Computed values

| Crystal | Space group | System | Method | Result | measured |
|---|---|---|---|---|---|
| MgCdZnO3 | P3m1 | -1.5% biaxial strain in the (0001) plane, other dimensions held | PET-MAD-S 1.6 (machine-learned potential) | E(ε) − E(0) 4.942 meV per atom; mean in-plane stress σ∥ (positive = tensile) -4.134 GPa | - |
| Ra2LaSbO6 | R-3 | +0.75% [11-20] uniaxial strain | DD-r²SCANH | calculated direct gap Eg,dir 6.779 eV | - |
| RhCd2Zn3 | P4/mmm | - | HISS | atomic volume 16.4 Å³ per atom | - |
| Cs4RbCuO2Se | P4/mmm | - | r²SCAN+D4 | average electron effective mass 0.54 m₀ | - |
| AgAl5 | Pmmm | - | DFT (LDA) | density of states within about 0.2 eV of the Fermi energy 0.374 states/eV per atom | - |
| NiCuSn | I4/mmm | - | DFT (LDA) | density of states within about 0.2 eV of the Fermi energy 0.397 states/eV per atom | - |
| LiMgHgSb | F-43m | - | WC | atomic volume 20.9 Å³ per atom | - |
| SnPb2Si | R3m | - | DFT-r2SCAN | c33 73.20 GPa; c44 18.33 GPa; highest zone-center phonon frequency of the computed cell 281.7 cm^-1; VRH Poisson's ratio 0.284; longitudinal wave speed cL in a polycrystal 3.119 km/s; polycrystalline transverse sound velocity 1.713 km/s | - |
| ZnSnBi2 | I-42d | +1.5% [001] uniaxial strain | DFT (LDA) | atomic volume 32.9 Å³ per atom | - |
| Pt5Zn | Cmmm | - | HISS+SOC | calculated electronic band gap 0.00 eV | - |
| Ba2CaH6 | P-3m1 | - | DFT-r2SCAN | crystal density 3.662 g/cc; average nearest-neighbor distance 2.332 angstrom; lattice parameter along the a axis 6.181 angstrom; c-axis lattice parameter 4.396 angstrom; average Ca-site bond length (6 nearest neighbors) 2.228 angstrom | - |
| ZrO2 | Pca21 | +3.6% shear strain between [001] and [010] | DFT-HSE06 | calculated electronic band gap 5.45 eV | unstrained ZrO2 (phase not stated): band gap = 5.8 eV |